First-principles data

When an O atom (bonded to C, and to Hf of the surface; one of 3 alike) of intact adsorbed dicobalt hexacarbonyl tert-butylacetylene on HfO2(-111) (monoclinic, hydroxylated, 2.3 terminal OH nm⁻² + 2.3 bridging OH nm⁻²) (surface coverage 0.76 nm⁻²) is calculated with HSE06 ΔSCF on r2SCAN+rVV10 geometries (remark: its lab check passed, but had no case like this; less sure, as electrons probably drifted into a level that the hole pulls down), the O 1s binding energy (referenced to the vacuum level of the adsorbate-free surface, calibrated to one measured line) is 539.35 eV and the XPS chemical shift of O 1s from the substrate component is 4.16 eV.